DFT results

Crystal  Symmetry  System  Theory  Remark  Highest Γ-point phonon frequency [cm^-1]  measured
In1 Pd2 Sn1  P4/mmm, tetragonal  -  N12  without LO-TO splitting  161  -
CaMg2Sb2  P-3m1  +1.5% uniaxial strain along [11-20]  r2SCAN  without LO-TO splitting  251  -
Lu1 N2 O1 Ta1  Ima2, orthorhombic  -  MACE-MPA-0 (machine-learned potential)  doubtful; without LO-TO splitting  893  -
rubidium tribromide  P-1, triclinic  -  r2SCAN  without LO-TO splitting  165  -
Pb2HfGeN4  Cm  -  r2SCAN  without LO-TO splitting  808  -
Pb3CdSe4  C2/m  -0.75% biaxial strain in the (010) plane  r2SCAN  without LO-TO splitting  154  -
Sc2 Se4 Sr1  Fd-3m, cubic  -  r2SCAN  without LO-TO splitting  271  -
BeZnS2  P3m1  -  PBEsol  without LO-TO splitting  567  -
Ag1 Mg1 Ni1 Sc1  F-43m, cubic  on the lattice of MgScPdNi  r2SCAN  without LO-TO splitting  295  -
Ba1 O6 S2 Sr1  R-3, rhombohedral  -  r2SCAN  without LO-TO splitting  964  -
CaAuAlSi2  I-4m2  -  r2SCAN  without LO-TO splitting  464  -
Al1 As4 Ga2 In1  R3m, rhombohedral  on the lattice of InGa2AlP4  PBEsol  without LO-TO splitting  413  -
marcasite iron ditelluride  -  at 4.5 GPa  r2SCAN  without LO-TO splitting  288  -
V2 Zn1 Zr3  P4/mmm, tetragonal  on the lattice of Zr3Ti2Zn  r2SCAN  without LO-TO splitting  232  -
Hf2 In1 Zr1  P4/mmm, tetragonal  -  PBEsol  without LO-TO splitting  179  -
chalcopyrite copper gallium diselenide  -  at 1 GPa  r2SCAN  without LO-TO splitting  253  CuGaSe2 (chalcopyrite, I-42d) at ambient pressure: highest zone-centre phonon 273 cm⁻¹ (single crystal, E mode, Raman)